Ni randomly substituted for Ta in elemental tantalum (#229) (3.0 per 100 lattice sites, atoms at rest, averaged over directions) was studied in r2SCAN + Kubo-Greenwood on PBEsol geometries, where its residual resistivity equals 11.1 μΩ cm and its residual resistivity per defect concentration equals 3.7 μΩ cm per % of sites.

Within LDA + Kubo-Greenwood on PBEsol geometries, Hf randomly substituted for Rh in elemental rhodium (#225) (2.9 per 100 lattice sites, atoms at rest, averaged over directions) is found to have a residual resistivity of 8.5 μΩ cm and a residual resistivity per defect concentration of 2.9 μΩ cm per % of sites.